First-principles data

* TlYS₂ (R-3m, rhombohedral): DD-r2SCANH with spin-orbit coupling excess of the least direct gap over the band gap by DD-r2SCANH 1.28 eV
* GaO (Pbca, orthorhombic): DD-r2SCANH with spin-orbit coupling excess of the least direct gap over the band gap by DD-r2SCANH 0.00 eV
* SbOCl₂ (Fddd, orthorhombic): DD-r2SCANH with spin-orbit coupling excess of the least direct gap over the band gap by DD-r2SCANH 0.17 eV
* Ba₂Sr₂P₂O (I4/mmm, tetragonal): DD-r2SCANH with spin-orbit coupling excess of the least direct gap over the band gap by DD-r2SCANH 0.00 eV
* TbTeF (P2₁3, cubic): DD-r2SCANH (remark: 4f levels left out) excess of the least direct gap over the band gap by DD-r2SCANH 0.02 eV
* ordered Mg₀.₂₅Cd₀.₂₅Zn₀.₅Te (Cm, monoclinic): DD-r2SCANH with spin-orbit coupling excess of the least direct gap over the band gap by DD-r2SCANH 0.00 eV
* ZnAlBS4 (I-4): DD-r2SCANH with spin-orbit coupling excess of the least direct gap over the band gap by DD-r2SCANH 0.03 eV
* MgCN2 (R-3m): DD-r2SCANH excess of the least direct gap over the band gap by DD-r2SCANH 0.78 eV